r2SCAN+rVV10 run on HfF4 (100) surface, ligand transfer F* + Hhfac → hfac* + HF, which hands hfac to a top Hf atom (originally bonded to 6 F), A = 1.52 nm² per surface cell finished: O-Hf distance at the transition state (a bond that the reaction forms) = 2.21 Å, H-F distance at the transition state (a bond that the reaction forms) = 1.30 Å, H-O distance at the transition state (a bond that the reaction breaks) = 1.10 Å, F-Hf distance at the transition state (a bond that the reaction breaks) = 2.09 Å, lower bound on the transition state's imaginary frequency = 495 cm-1